Simulation summary

Compound	System	Functional	Remark	Result
clean Si(111)-2×2 with adatoms	reaction NH3(g) → NH2* + H* (dissociative adsorption; NH2 goes to the Si adatom and H to the Si rest atom) at an adatom and the nearest rest atom (bare Si and bare Si), 1.54 nm² cell	RPBE//r²SCAN+rVV10	not checked against measurements; the surface has already gained unpaired spins	adsorption energy before reaction (negative if bound) -0.41 eV
amorphous-phase SiO2, θ(F) = 4.1 nm⁻²	etch step (*O)2SiF2 + F(g) → (*O)SiF3 + *O• (F• breaking the Si-O back bond, from the Si side), at a site where one Si atom starts bonded to F at 1.56, F at 1.58, O at 1.60, O at 1.61 Å, 1.45 nm² cell	HSE06-D3(BJ)//r²SCAN+rVV10 with a CCSD(T) cluster correction	not checked against measurements; one patch of a glass that a learned potential made; one site of one small amorphous model; the surface is metastable, as it has a lower form	adsorption energy before reaction (negative if bound) 0.01 eV; reaction energy (from the separated reactants to the product) -0.61 eV